crystal; system; method; Wiberg bond order from Sn to the ligand's phosphoryl O; minimum Sn–OH Wiberg bond order; maximum tin–hydroxide bond order (Wiberg)
aqueous [Sn(HPO4)(OH)2]²⁻; "trigonal pyramidal, singlet, ligand bound by 1 phosphoryl O, protonated at phosphoryl O; ligand, in any protonation state: phosphate"; ωB97M-V/SMD//B3LYP-D4 with no outer waters; 0.47; 0.52; 0.63